DFT results

At the DFT-r2SCAN level, the (01-18) face of Li2Sr3Rh7 (space group R-3m) shows a work function of 3.07 eV.